Simulation summary

Heusler InPd2Ti | MACE-MPA-0 (a learned potential that was trained on PBE), at its own relaxed structure and not DFT's | formation enthalpy -0.58 eV atom⁻¹